Computed values

Formula; System; Functional; Remark; Result
a free-standing (010) film of 6 cation layers cut from polar orthorhombic (Pca21) Hf0.5Zr0.5O2; polar axis c, Hf and Zr in alternate planes, 2×1 cell, bare, doped with 2 Gd for Hf and 1 O vacancy per 53 Å² cell, dopants in the second cation layer; PBEsol on r²SCAN+rVV10 geometries; "not checked against measurements; includes a move of the O vacancy to the surface"; "E_sol (from bixbyite Gd2O3, releasing m-HfO2) -0.123 eV per Gd; doping-induced change in the vacuum level difference (dopant-side surface minus opposite surface) -0.75 eV"
6-cation-layer CeO2(111) slab (fluorite, Fm-3m) in vacuum; 1×2 cell, bare, doped with 2 Gd for Ce and 1 O vacancy per 102 Å² cell, dopants in the outermost cation layer; LDA on r²SCAN+rVV10 geometries; not checked against measurements; "solution energy (taking up bixbyite Gd2O3 and giving off fluorite CeO2) 0.129 eV per Gd; doping-induced change in the vacuum level difference (dopant-side surface minus opposite surface) -0.30 eV"